MACE-MPA-0 (machine-learned potential) gives MgNi5 (Cmmm) a frequency of the lowest Γ-point optical mode (negative values denote imaginary frequencies) of 135.5 cm^-1.